Simulation summary

[RPBE//r²SCAN+rVV10] Ru(0001) (clean surface), full inhibitor layer of methanethiol (bound by MeSH → CH3S* + ½ H2), surface cell area 1.57 nm², 6.3 molecules nm⁻² (remark: r2SCAN+rVV10 missed its lab check on layers' densities and losses): layer-averaged reaction energy per molecule = -1.02 eV, reaction energy of putting back the most weakly held molecule = -0.34 eV
[r²SCAN+rVV10] (100) silicon with a 2×1 dimer reconstruction and every dimer atom singly H-terminated, etch step (*O)2(*SiH)SiF + HF(g) → (*O)(*SiH)SiF2 + *OH (HF breaking the Si-O back bond; O inserted in two of its back bonds), in-plane cell area of 1.18 nm²: product Si-F bond length (new bond) = 1.61 Å, product O-H bond length (new bond) = 0.96 Å